Crystal & Symmetry & System & Method & Remark & Result \\
\hline
Mo$_{9}$NiSi$_{6}$ & C2 & neutral silicon monovacancy (V$_\text{Si}$) (next to 9 Mo and 1 Ni), simulation box of 32 atoms & r2SCAN+SOC & - & density of electronic states g(E) within roughly 0.4 eV on either side of the Fermi level 0.603 states/eV per atom \\
Ti4Ru5Ga & P4/mmm & - & r²SCAN & - & density of electronic states g(E) within roughly 0.4 eV on either side of the Fermi level 0.274 states/eV per atom \\
AuCuSn$_{2}$ & P1 & - & GGA-PBEsol & - & density of electronic states g(E) within roughly 0.4 eV on either side of the Fermi level 0.367 states/eV per atom \\
anti-ThCr2Si2-type La$_{2}$BiO$_{2}$ & - & bismuth-site rhodium (Rh$_\text{Bi}$), 1 of 5 replaced & vdW-DF & - & density of electronic states g(E) within roughly 0.4 eV on either side of the Fermi level 0.197 states/eV per atom \\
TaCo$_{3}$ & I4/mmm & - & GGA-PBEsol & - & density of electronic states g(E) within roughly 0.4 eV on either side of the Fermi level 1.214 states/eV per atom; degree of spin polarisation around E$_{F}$ -27.96 %; largest atomic spin magnetic moment 0.897 Bohr magnetons \\
Y$_{2}$Pd$_{5}$Si$_{2}$ & P4/mmm & - & OFR2 & - & density of electronic states g(E) within roughly 0.4 eV on either side of the Fermi level 0.351 states/eV per atom \\
IrNi$_{2}$AgO$_{6}$ & R3 & nickel-site cobalt (Co$_\text{Ni}$) (3-fold site), 12.5% Co doping & GGA-PBEsol & - & density of electronic states g(E) within roughly 0.4 eV on either side of the Fermi level 0.718 states/eV per atom; degree of spin polarisation around E$_{F}$ -12.94 %; total spin magnetic moment of the cell 5.131 Bohr magnetons; largest atomic spin magnetic moment 2.046 Bohr magnetons \\
RhPtNiAl3 & P4mm & Pb substituting for Al (next to 5 Al, 4 Ni and 4 Pt), 1 in 12 & r²SCAN & - & density of electronic states g(E) within roughly 0.4 eV on either side of the Fermi level 0.358 states/eV per atom \\
Ni$_{5}$Sn$_{7}$ & I4mm & - & GGA-PBEsol & - & density of electronic states g(E) within roughly 0.4 eV on either side of the Fermi level 0.452 states/eV per atom \\
CuMnFe4O8 & F-43m & neutral Li interstitial, 28-atom cell & r²SCAN & - & density of electronic states g(E) within roughly 0.4 eV on either side of the Fermi level 0.412 states/eV per atom; degree of spin polarisation around E$_{F}$ 36.97 %; total spin magnetic moment of the cell 48.6 Bohr magnetons; largest atomic spin magnetic moment 4.108 Bohr magnetons \\
TiNb$_{2}$Ru$_{6}$Al$_{3}$ & I4/mmm & neutral ruthenium monovacancy (V$_\text{Ru}$) (next to 4 Al and 4 Nb), simulation box of 24 atoms & WC & - & density of electronic states g(E) within roughly 0.4 eV on either side of the Fermi level 0.412 states/eV per atom \\
HfZrAsP & R3m & neutral Zr vacancy, 28-atom cell & GGA-PBEsol & - & density of electronic states g(E) within roughly 0.4 eV on either side of the Fermi level 0.339 states/eV per atom \\
Ir$_{3}$Ga$_{2}$Al & P4/mmm & gallium-site silicon (Si$_\text{Ga}$), 1 of 8 replaced & AM05 & doubtful: the average over energy may be far from the value at the Fermi level itself, and can even change the other way & density of electronic states g(E) within roughly 0.4 eV on either side of the Fermi level 0.281 states/eV per atom \\
MgTi5Ni6 & C2/m & neutral Mg-on-Ti antisite (site 3 of 3), 24-atom cell & r²SCAN & - & density of electronic states g(E) within roughly 0.4 eV on either side of the Fermi level 0.788 states/eV per atom \\
La$_{2}$PtNi$_{3}$As$_{4}$ & C222 & nickel-site silver (Ag$_\text{Ni}$) (5-fold site), 1 of 9 replaced & GGA-PBEsol & - & density of electronic states g(E) within roughly 0.4 eV on either side of the Fermi level 0.459 states/eV per atom \\
V$_{4}$AlC$_{2}$ & Cmcm & - & HSE & - & density of electronic states g(E) within roughly 0.4 eV on either side of the Fermi level 0.382 states/eV per atom \\